Computed values

[BLYP] Y3Sn2Ge2 (Cmcm): density of electronic states g(E) within roughly 0.4 eV on either side of the Fermi level = 0.391 states/eV per atom